Computed values

## Sr5GeP2 (I-4)
r2SCAN results
remark: the magnetic order is undecided
site magnetic moment (max.): 0.27 μ_B
μ0M: 0.01 T
spin polarization ratio at the Fermi energy (absolute value): 97 %
ferromagnetic stabilization energy relative to the lowest competing magnetic order: 1 meV per magnetic atom

## hexagonal Al2FeZr6 (P-62m)
r2SCAN results
crystal density: 5.98 g/cm^3
signed distance to the hull of all other phases (positive above): 40 meV/atom
E_coh: 5.37 eV per atom
D(EF): 0.97 per eV per atom

## hexagonal PtSrAs (P63/mmc)
r2SCAN results
bulk modulus B: 81 GPa

## orthorhombic Rh2Co3Fe3 (Amm2), transition: Curie
r2SCAN linear response results
mean-field Curie temperature from linear-response theory: 2332 K
paramagnetic Curie temperature θp from linear-response theory: 2193 K
magnon band width W_mag (linear-response method): 757 meV
linear-response spin-wave stiffness constant: 678 meV Å²

## tetragonal InZnBaNaO4 (I-4)
r2SCANh results
calculated minimum direct band gap: 2.86 eV
calculated fundamental gap including spin–orbit effects: 2.86 eV
crystal density: 5.45 g/cm^3
signed distance to the hull of all other phases (positive above): 128 meV/atom

## NaMoRe2O6 (P-1)
r2SCAN+rVV10 results
atomic volume: 11.6 Å^3/atom

## TiMo4Fe3 (R-3m)
r2SCAN results
site magnetic moment (max.): 2.53 μ_B
μ0M: 0.56 T
spin polarization ratio at the Fermi energy (absolute value): 26 %
ferromagnetic stabilization energy relative to the lowest competing magnetic order: 28 meV per magnetic atom

## monoclinic Hf3Te5 (C2/m)
r2SCAN+rVV10 results
crystal density: 8.53 g/cm^3
signed distance to the hull of all other phases (positive above): 4 meV/atom
E_coh: 5.01 eV per atom
D(EF): 0.46 per eV per atom